At the one-shot HSE06 on r2SCAN+rVV10 orbitals and geometries level, a freestanding HfO₂ membrane with (101) faces and 12 cation layers, derived from the polar oIII polymorph (Pca2_1) (polar axis [001], coverage of 3 H₂O per 36 Å² on each face, with 1 H⁺ per 36 Å² shifted from the positive face to the negative face) (remark: not checked against measurements; some molecules are loosely bound and turn easily; sensitive to the arrangement of H; the k-mesh can miss a band edge) shows an ionisation potential at the positive polar surface of 7.58 eV, a VBM depth below the vacuum level of the negative polar face of 6.40 eV, an electron affinity of the positive polar surface of 2.09 eV, an E_vac − E_CBM at the negative polar face of 0.91 eV and a theoretical energy gap (counting any surface states) of 5.49 eV.

According to r2SCAN+rVV10, a freestanding ZrO₂ membrane with (101) faces and 8 cation layers, derived from the polar oIII polymorph (Pca2_1) (polar c axis, 2 O replaced with F (2 F per O) on each face of a 37 Å² surface cell) (remark: the same calculation in HSE06 missed its lab check; it may have no barrier to the lower form; only metastable; the k-mesh can miss a band edge) has an ionisation energy I from bulk Ev at the surface with positive bound charge of 7.79 eV and a depth of the bulk valence band maximum below the vacuum level of the negative polar face of 10.25 eV.